First-principles data

Q: What does PBEsol ΔSCF on r²SCAN+rVV10 geometries give for a surface Mo atom (bonded to O and 10 Mo, and to Cl of the adsorbate; 1.1 Å below the adsorbate-free surface's top heavy atom; one of 2 alike) beside intact adsorbed HfCl4 on O(2×1)/Mo(110) with threefold-hollow adsorption at θ_O = 0.5 (at a coverage of 0.89/nm²) (remark: its lab check passed, but had no case like this; at best metastable, as a reacted form is lower)?
A: The core-level Mo 3d5/2 binding energy (from the Fermi level, calibrated to one measured line) is 227.97 eV and the core-level Mo 3d5/2 binding-energy shift (relative to the substrate's own line) is 0.08 eV.